When neutral Va_Ag (next to 7 Ag and 5 Al) in Al3Ag4 (Immm) (supercell of 35 atoms, under silver-rich conditions) is calculated with GGA-PBEsol, the ΔEf is 0.84 eV.